Hf4AlC2Se in P-6m2, (11-20) surface, 5.0 Å film; r²SCAN; work function 3.6 eV
Mg3Y3Rh2Zn in P-62m; HSE; density of states within about 0.2 eV of the Fermi energy 0.504 states/eV per atom
SbTeBr in P3m1; r²SCAN+D3(BJ); incompressibility 23 GPa
tetragonal Sc3PdNi2 in P4/mmm, point defect Co_Ni, sublattice concentration 1/8; DFT-LDA; density of states within about 0.4 eV of the Fermi energy 0.701 states/eV per atom